DFT results

yttrium oxyfluoride (space group R-3m), diffusion of interstitial Zr, rhombohedral, q = +4 | HSE06 (remark: In r2SCAN the search met a form with two or more host atoms on other elements' sites, 3.4 eV under the path's top; The lowest form's or the saddle's largest moves, in the smaller cell and then in HSE06, add up to over 0.8 Å, so HSE06's value is less sure) | migration barrier (within the (0 0 1) plane): 3.61 eV
BeCd4Se5 (space group I-4), F at the Se position (FSe), Wyckoff position 8g (0.09, 0.82, 0.78) | HSE06 | transition level above valence band (+1/-1): 1.68 eV | transition level below conduction band (+1/-1): 0.30 eV
Zn4Sr3Ge4 (space group Immm), (100) slab, outermost layer Zn4Sr3Ge4, subsurface Zn4Sr3Ge4 | r2SCAN | work function: 3.54 eV
4H-SnS2 (space group P63mc), Al on Sn's site | r2SCAN+rVV10 with HSE06 band edges | zero phonon line (electron capture at charge 0): 1.40 eV | relaxation energy (electron capture at charge 0): 0.62 eV | mean phonon energy (electron capture at charge 0): 31 meV | lower bound on the Huang Rhys factor (electron capture at charge 0): 20.3 | classical barrier to nonradiative capture (electron capture at charge 0): 0.24 eV | emission peak if radiative (electron capture at charge 0): 0.78 eV
Ca2Hf7O16 (space group R-3), (01-12) surface, ending in O over O, O, Hf and Ca | r2SCAN | filled surface states above valence top: 0.56 eV | empty surface states below conduction bottom: 0.52 eV | tensile surface stress averaged over directions: 1.9 N/m
In2Ba3P4 (space group C2/c), In self-interstitial (In_{i}) | HSE06 (remark: further charges may be stable) | transition level above valence band (+3/+1): 0.73 eV | transition level below conduction band (+3/+1): 1.09 eV | transition level above valence band (+1/0): 1.48 eV | transition level below conduction band (+1/0): 0.34 eV | transition level above valence band (0/-1): 1.66 eV | transition level below conduction band (0/-1): 0.16 eV
strontium magnesium fluoride (space group Cmc2_1), F self-interstitial (F_{i}) | r2SCAN with HSE06 band edges | transition level above valence band (+1/0): 1.19 eV | transition level below conduction band (+1/0): 7.93 eV | transition level above valence band (0/-1): 2.46 eV | transition level below conduction band (0/-1): 6.67 eV
Al2Ge2O7 (space group C2/c), (110) slab, outermost layer half a plane of Ge2O2, subsurface O, from the bulk band edges | r2SCAN | ionization potential: 7.89 eV
InLiK2As2 (space group Cmce), Ba at the K position (BaK), 8f site at (0, 0.17, 0.73) | DD-RSH-CAM | transition level above valence band (+1/0): 1.71 eV | transition level below conduction band (+1/0): 0.02 eV
Ta2Ni3S8 (space group Pbam), Mo on Ta's site | HSE06 (remark: further charges may be stable) | transition level above valence band (+1/0): 0.61 eV | transition level below conduction band (+1/0): 0.48 eV
copper magnesium tin sulfide (space group I-42m), missing Cu atom (VCu) | r2SCAN with HSE06 band edges | transition level above valence band (0/-1): 0.11 eV | transition level below conduction band (0/-1): 1.37 eV
PdSbSe (space group P213), (110) surface, ending in Se over Pd2SbSe | r2SCAN | work function: 5.08 eV
Mg5CdS6 (space group C2/m), Mg vacancy, site 4g at 0 0.33 0 | HSE06 | transition level above valence band (+2/-2): 0.67 eV | transition level below conduction band (+2/-2): 2.39 eV
In2AuAgO4 (space group P-6m2), In on the Ag site (InAg), equilibrated with the crystal's decomposition phases | r2SCAN with HSE06 band edges (remark: further charges may be stable) | formation energy with Fermi level at valence band top (charge 0): 3.41 eV
La4310 (space group I4/mmm), (103) slab, outermost layer NiO, subsurface O | r2SCAN | work function: 3.69 eV
AlGaSrSe4 (space group P4/nbm), Al–Ga antisite pair, charge: 0 | r2SCAN+rVV10 | energy to exchange two nearby atoms: -0.04 eV
GaZn3AgS5 (space group P1), Li at the Zn position (LiZn), Wyckoff site 1a, (x, y, z) = (0.01, 0.79, 0.41), atomic chemical potentials minimizing the defect formation energy | r2SCAN with HSE06 band edges (remark: further charges may be stable) | formation energy with Fermi level in mid gap: -0.16 eV
alpha-arsenic tritelluride (space group C2/m), Se at the As position (SeAs), Wyckoff position 4i (0.12, 0, 0.44), at the chemical potential limit that most favours the defect | r2SCAN+rVV10 with HSE06 band edges (remark: further charges may be stable) | formation energy with Fermi level in mid gap: 0.92 eV
MnCaBaTe3 (space group Cmcm), (001) slab, outermost layer half a plane of Ca, subsurface Te | r2SCAN+rVV10 | moment within spheres of topmost atoms (Mn): 4.29 μB
L21 SnCrRu2, (110) slab, outermost layer SnCrRu2, subsurface SnCrRu2 | r2SCAN | work function: 4.43 eV
RuBaO4 (space group P2_1/c), (011) slab, outermost layer O, subsurface O and BaRu | r2SCAN | outer atoms move out from slab middle (O): -0.03 Å
β-barium orthotitanate, K at the Ba position (KBa), 4e site (0.31, 0.16, 0.07) | r2SCAN with HSE06 band edges | unpaired electrons (charge +1): 0.00 | unpaired electrons (charge 0): 1 | unpaired electrons (charge -1): 0.00
CdTlCl2F (space group P2_1/m) | HSE06 | calculated layer band gap: 4.96 eV
wurtzite AlN (space group P63mc), Mg on Al's site next to Mg on Al's site | HSE06 | net spin moment (charge +1): 3 μB | net spin moment (charge 0): 2 μB | net spin moment (charge -1): 1 μB | net spin moment (charge -2): 0 μB